Calculated properties

HSE06 on r²SCAN geometries run on amorphous InGaZnO4, O atom (bonded to 1 In, 1 Ga and 1 Zn; 2.97 Å from the defect) at an O vacancy (charge 0; the missing O was bonded to 1 In, 1 Ga and 2 Zn; nearest metals Ga at 1.7 Å, Zn at 1.8 Å, Zn at 2.3 Å, In at 2.4 Å and Zn at 3.2 Å) (remark: such values missed their lab check; a learned potential made the glass) finished: ¹⁷O quadrupole coupling constant (C_Q) = 5.33 MHz
transition-state theory on r²SCAN+rVV10 run on bare Ir(111), reaction WCl5 → WCl4* + Cl* (dissociative adsorption), 1.02 nm² cell (remark: this method missed its lab check on barriers) finished: common logarithm of the rate constant in s⁻¹ for the adsorbed reactant to cross the barrier at 100 °C = 10.3, common logarithm of the rate constant in s⁻¹ for the adsorbed reactant to cross the barrier at 200 °C = 10.8, common logarithm of the rate constant in s⁻¹ for the adsorbed reactant to cross the barrier at 300 °C = 11.2, common logarithm of the rate constant in s⁻¹ for the adsorbed reactant to cross the barrier at 400 °C = 11.4
RPBE//rev-vdW-DF2 run on the reaction CH2C* → CH2* + C* on Rh(211) (remark: not checked against measurements) finished: ΔE_rxn (species adsorbed separately) = -0.07 eV
DFT-r2SCAN run on CuAl2 in I4/mcm, No. 140, oxygen interstitial (O_i), θ phase structure, 96-site supercell (remark: leaves out electrons at density maxima between the atoms) finished: q_Bader(O) = -1.82 e